Task: estimate the hybrid DFT (HSE06) result for Ag2CuAl4 in P4/mmm, no. 123 (remark: doubtful: it includes the strain energy of another functional's geometry).
Answer: energy of formation 0.00 eV per atom

Task: estimate the RPA@r2SCAN result for Al2CO (aluminium monoxycarbide) in I-42d, no. 122.
Answer: energy of formation -1.50 eV per atom

Task: estimate the DFT-PBEsol result for CdZnAl4O8 in R3m.
Answer: energy of formation -2.48 eV per atom

Task: estimate the DFT (r2SCAN) result for MgP2 in Pna21.
Answer: energy of formation -0.48 eV per atom